Computed values

| compound | space group | case | theory | remark | result |
|---|---|---|---|---|---|
| tetragonal Al4Ga3MgBa2 | P-4m2 | neutral point defect V_{Al} (site 2 of 3), supercell size: 30 atoms, reference: pure elements | DFT (r2SCAN) | - | formation energy E_f 0.90 eV |
| monoclinic PbFrSb | C2/m | (010)-oriented surface, slab thickness = 9.2 Å | DFT (PBEsol) | - | E_vac − EF 2.95 eV |
| Pt3Pd2 | I4/mmm | (110) surface, 5.8 Å film | hybrid DFT (HSE06) | doubtful: it includes the strain energy of another functional's geometry | specific surface energy 1.82 J/m2 |
| monoclinic ordered InP0.25As0.75 | Cm | (010)-oriented surface, slab thickness = 10.7 Å | SevenNet-0 (machine-learned potential) | - | specific surface energy 0.42 J/m2 |
| tetragonal ordered MgSe0.5S0.5 | P-4m2 | - | hybrid DFT (HSE06) | doubtful: the differences between the cells may be largely numerical noise or rounding | B0 52 GPa |
| trigonal CdScCsCl6 | P312 | (11-20)-oriented surface, slab thickness = 10.0 Å | hybrid DFT (HSE06) | - | ionization potential (IP) 8.28 eV |
| tetragonal PtCoFe2 | I-4m2 | - | SevenNet-l3i5 (machine-learned potential) | without LO-TO splitting | maximum zone-center phonon frequency (no LO-TO splitting) 234 cm-1 |
| cubic AlAu2Zr | Fm-3m | (110)-oriented surface, slab thickness = 9.3 Å | HSEsol | doubtful: it includes the strain energy of another functional's geometry | specific surface energy 1.59 J/m2 |
| cubic CmO2 | Fm-3m | point defect Cl_{O}, substitution level 1/16 | hybrid DFT (HSE06) | - | total spin magnetic moment of the cell 49 μ_B; largest local spin magnetic moment μ_spin 6.270 μ_B |
| rhombohedral NiPd5 | R32 | - | MEAM (force field) | without LO-TO splitting | maximum zone-center phonon frequency (no LO-TO splitting) 207 cm-1 |
| rhombohedral OsLi4H6 | R-3c | neutral point defect V_{Os}, 44-atom simulation cell | DFT (r2SCAN) | - | mean radial shift ⟨Δr⟩ of the defect's first neighbours (negative if inward) 0.245 Å; largest displacement magnitude among host-lattice atoms 0.329 Å |
| Ti2MoWGe4Si4 | C222 | - | PET-OMAD-S (machine-learned potential) | - | G_VRH 106.2 GPa; Hill-averaged Young's modulus 260.4 GPa; maximum zone-centre phonon frequency ω_max of the modelled cell 396.0 cm-1; E_mix (ref. TiWGe2Si2 and TiMoGe2Si2, both F222) -0.555 meV atom⁻¹; Poisson's ratio νH in the Hill approximation 0.226; aggregate compressional wave velocity VP 6.310 km/s |